Simulation summary

Calculations on the reaction Ir(CO)2* → Ir(CO)* + CO* on Si-terminated IrSi(011) (axes b < a < c) precovered with 15.3 Si per nm² (periodic surface cell of 1.57 square nanometres) with rev-vdW-DF2 (remark: this method missed its lab check on clean surfaces' barriers; the surface itself rearranges; the layer rearranges into a lower form than its reference; an adsorbed state may be short-lived; the barrier may be too high, as the path starts above the reactants' lowest state; the layer is metastable) yield an activation barrier from the adsorbed reactant of 0.93 eV and a reverse activation barrier from the separately adsorbed products of 0.72 eV.

With ωB97M-V/C-PCM//B3LYP-D4, we obtain for Si-Si bond cleavage in Si(SiH3)F2-SiH3 (a cluster model of silicon) by H3PO4 in aqueous solution (explicit solvation by 3 further H2O, 1 mol dm⁻³ etchant, by an associative mechanism) (remark: this method missed its lab check) a Gibbs energy of the intermediate relative to the separated reactants (adduct, 25 °C) of 16.0 kJ/mol.